DFT (PBEsol) run on Al2AsSb in P-4m2 finished: volume per atom = 26 Å^3/atom